cubic TiBaO₃ [Pm3̄m]; vdW-DF-cx; elastic constant C33 318 GPa; elastic constant C44 127 GPa; elastic constant C66 127 GPa [experiment: C44 119 GPa (cubic)]
Ni3Si [Pm-3m]; AM05; elastic constant C33 355 GPa; elastic constant C44 154 GPa; elastic constant C66 154 GPa
AlTa₄C₃ [P6₃/mmc]; BLYP; elastic constant C33 379 GPa; elastic constant C44 116 GPa; elastic constant C66 146 GPa
CsH₂PO₄ [P2₁/m]; optB86b-vdW; elastic constant C33 40.9 GPa; elastic constant C44 10.3 GPa; elastic constant C66 10.2 GPa
LaB₆ [Pm3̄m]; DFT (LDA); elastic constant C33 510 GPa; elastic constant C44 98.4 GPa; elastic constant C66 98.4 GPa [experiment: C44 90.1 GPa (single crystal, 300 K, sound velocity)]
zinc-blende CuCl [F-43m]; DFT-r2SCAN; elastic constant C33 65.0 GPa; elastic constant C44 12.0 GPa; elastic constant C66 12.0 GPa [experiment: C44 14.5 GPa (cubic)]
BGO (Bi₄Ge₃O₁₂); AM05; elastic constant C33 108 GPa; elastic constant C44 41.0 GPa; elastic constant C66 41.0 GPa [experiment: C44 43.6 GPa (single crystal, 298 K)]
rhombohedral B₄C; revPBE+D3; elastic constant C33 530 GPa; elastic constant C44 145 GPa; elastic constant C66 194 GPa